Simulation summary

tetragonal germanium(IV) oxide, +3% isotropic strain within the (001) plane by DFT (r2SCAN) => energy relative to the unstrained cell 18.30 meV/atom, mean in-plane stress, positive in tension 10.18 GPa
hexagonal Hf₃CN₂ (space group P6₃22), (0001) in-plane biaxial strain of +2.4%, no out-of-plane cell relaxation by PET-MAD-S 1.6 (machine-learned potential) => energy relative to the unstrained cell 23.28 meV/atom, mean in-plane stress, positive in tension 12.41 GPa
SrRuO3 (space group I4/mcm), -1.6% biaxial strain in the (001) plane by MACE-MPA-0 (machine-learned potential) => energy relative to the unstrained cell 3.561 meV/atom, mean in-plane stress, positive in tension -2.905 GPa
Na4RuPtSb4 (space group C2/m), +2.25% uniaxial strain along [010], other dimensions held by MACE-MPA-0 (machine-learned potential) => energy relative to the unstrained cell 1.812 meV/atom, uniaxial stress, positive in tension 0.947 GPa